{"compound": "(101)-oriented alpha-cristobalite SiO2 with 4.9 Q3 Si-OH surface sites per nm²", "system": "band of the bend of OH bonded to Si (the lower in wavenumber of 2 such; one mode per cell) at the reacting site after the step Mg-O-H* + Hf(NMe2)4 → Mg-O-Hf(NMe2)3* + HNMe2 (earlier: MgCp2 binds at O-H and loses Cp as CpH, then H2O replaces the grafted group's Cp with OH, releasing CpH), cell area 1.6 nm²", "method": "rev-vdW-DF2", "remark": "such values missed their lab check in r2SCAN+rVV10; the product may have lower forms", "harmonic wavenumber [cm⁻¹]": 1004}